Simulation summary

* monoclinic Co1 Fe1 Pd2 (space group Cm, no. 8): r²SCAN cell volume per atom 13.4 Å³ per atom
* CaLa4Mg5 (space group P4/mmm): r²SCAN cell volume per atom 31.6 Å³ per atom
* Co6NiPt12 (space group R-3): r²SCAN cell volume per atom 13.9 Å³ per atom
* tetragonal Ag7 Cu1 (space group P4/mmm, no. 123): r²SCAN cell volume per atom 16.6 Å³ per atom